First-principles data

crystal; system; method; remark; result
carbon interstitial near the interface of nitrided SiO2 on polar 4H-SiC surfaces; 0.4 Å into the 4H-SiC from interface 1, the Si face, (0001), of 4H-SiC against nitrided SiO2, bonded to 4 Si at charge +2, bonded to 4 Si at charge -2, Fermi level at the VBM of 4H-SiC, against graphite; HSE; "one site in one model; the defect moves or rebonds away from this site; not checked against measurements"; "E^f (q = +1) 3.66 eV; E^f (q = 0) 4.99 eV; E^f (q = -1) 7.15 eV; E^f (q = -2) 9.92 eV"
interstitial C near the interface of HfO2/SiO2 on Si(001) (model 2); 0.1 Å into the amorphous SiO2 from interface 3, the second interface of SiO2 with HfO2, bonded to 2 O + 1 Si at charge +2, bonded to 1 Hf + 1 O + 1 Si at charge -1, Fermi level at the VBM of Si, against graphite; HISS; "one site in one model; includes a wider rearrangement of the stack; not converged with the cell's size; not checked against measurements"; "E^f (q = +2) 2.59 eV; E^f (q = +1) 3.32 eV"
interstitial C near the interface of amorphous HfO2 on amorphous InGaZn4O7; 1.7 Å into the amorphous InGaZn4O7 from interface 2, bonded to 3 O at charge +4, bonded to 2 O + 1 Zn at charge +2, Fermi level at the VBM of amorphous InGaZn4O7, against graphite; HSE; "one site in one model; not converged with the cell's size; not checked against measurements"; E^f (q = +4) -9.89 eV
CoCl/CoAl(110) adsorption system (Al/Co-terminated, 14.3 Al/nm² preadsorbed); 0.91 nm² of surface per periodic cell; optB88-vdW//rev-vdW-DF2; "the same calculation in rev-vdW-DF2 missed its lab check on clean surfaces; the surface itself rearranges; an adsorbed state may be short-lived"; energy of formation from Co(s), HCl(g) and H2(g) -1.45 eV
Cl occupying the oxygen site in amorphous 10:1:1 In-Ga-Zn oxide; for EF at the conduction band minimum and ½Cl2 and ½O2 reservoirs, at the oxygen site formerly bound to gallium at 1.86 and 1.87 Å and zinc at 1.97 Å; HSE06 (relaxed in HSE06); "a learned potential made the glass; not checked against measurements; one site in one model"; defect formation energy E^f[X^q] for q = +1 0.66 eV
interstitial O near the interface of amorphous Al2O3 on amorphous In3GaZn2O8; 2.2 Å into the amorphous Al2O3 from interface 1, bonded to 1 Al + 1 In + 1 O at charge +2, bonded to 2 Al + 1 In at charge -2, Fermi level at the VBM of amorphous In3GaZn2O8, against O2 molecules; r²SCAN; "one site in one model; the defect moves or rebonds away from this site; its depth differs with its charge; not checked against measurements"; E^f (q = -2) 3.27 eV
interstitial H near the interface of nitrided SiO2 on Si(110); 0.5 Å into a-SiO2 from interface 1, 1 N neighbours at q = +1, 1 Si neighbours at q = -1, EF = E_VBM(Si), vs. H2 molecules; HISS; "one site in one model; the H stays a proton, with its electrons on the stack's own atoms; not checked against measurements"; E^f (q = 0) 1.22 eV
near-interfacial O_i defect in a SiO2/Si3N4 stack; 3.0 Å into the amorphous SiO2 from interface 1, bonded to 2 Si at charge 0, bonded to 2 Si at charge -2, Fermi level at the VBM of amorphous Si3N4, against O2 molecules; HISS; "one site in one model; the defect moves or rebonds away from this site; not checked against measurements"; E^f (q = 0) 1.03 eV